First-principles data

compound  symmetry  system  theory  remark  result
Cd3ZnSe4  P-43m  temperature: 300  r2SCAN  -  lattice thermal conductivity in its best direction at 300 K by the Boltzmann equation in r2SCAN 5.58 W/(m K); mean lattice thermal conductivity with one isotope of each element at 300 K by the Boltzmann equation in r2SCAN 5.65 W/(m K); share of the heat-carrying phonons' scattering that is by four-phonon collisions in r2SCAN at 300 K 25 %; free path beyond which half of the heat is carried at 300 K by the Boltzmann equation in r2SCAN 126.4 nm; lattice thermal conductivity along a at 300 K by the Boltzmann equation in r2SCAN 5.58 W/(m K); lattice thermal conductivity along b at 300 K by the Boltzmann equation in r2SCAN 5.58 W/(m K)
tetragonal Cu2ZnTiS4  I-42m  -  HSEsol  -  net moment 0.0 μB/atom
marcasite-type RuP2  Pnnm  (010) surface  r2SCAN  -  surface energy 1.7 J/m2
Ti3Ta3N7  R3  wavelength: 633, thickness: 10  PBEsol, for the best-conducting or the mean polarisation  above a zero of ε1 at 0.35 eV that is too damped to count  energy of the lowest plasmon for the best-conducting or the mean polarisation 15.01 eV
orthorhombic TiNb  Cmmm  -  r2SCAN  -  volume 18 Å³/atom
Mg2AlTi9N12  P-3m1  -  r2SCAN  -  width of the clear window above the lowest plasmon 0.00 eV; width of the hyperbolic range of photon energy 0.00 eV; chroma C* 25; lightness L* 49; redness a* 23; yellowness b* -10
hexagonal Be3TiN3  P63/mmc  spin-orbit: if heavy  isotropic Eliashberg theory in r²SCAN  -  superconducting temperature by isotropic Eliashberg theory in r2SCAN, with any correction for spin-orbit coupling 6.4 K
orthorhombic Hg2CdZnSeS3  Pmm2  -  HSE06  -  computed least direct gap 0.96 eV